Calculated properties

compound, functional, partial charge on the product's molybdenum atom (Hirshfeld scheme) [e]
"Mo(CH2CHCHCH2)2 + CH4 → MoH(CH2CHCHCH2)2(CH3) (gas phase, oxidative addition)", ωB97X-D3(BJ), 0.53
gas-phase addition Mo((CH3)3CN)2Cl2 + SiH4 → Mo((CH3)3CNH)((CH3)3CN)(SiH3)Cl2, ωB97X-D3(BJ), 0.61
gas-phase oxidative addition MoHCp(CO)2 + N2H4 → MoH(NH2)2Cp(CO)2, ωB97X-D3(BJ), 0.52